Calculated properties

Within GGA-PBEsol, Zn2Ga3InO8 in R-3m (remark: doubtful) is found to have a hole mass (harmonic mean over directions) of 1.885 m_e.
Ba3Sb2O8 in R-3m was studied in GGA-PBEsol, where its volume equals 17 Å³/atom.
CaVZnF6 in P312 was studied in TASK, where its largest spin moment on one atom equals 2.805 μB.
TaPt5 in P2/m was studied in r2SCAN+rVV10, where its density of states within about 0.4 eV of the Fermi level equals 0.682 states/eV per atom.